{"compound": "trigonal Mg2NiO3", "space_group": "P-3m1", "method": "r2SCAN+U", "volume [Å³/atom]": 9.2}